DFT results

Q: What does r2SCAN give for trigonal Bi2N4ScZr4 in P-3m1?
A: The volume is 16.4 Å³/atom.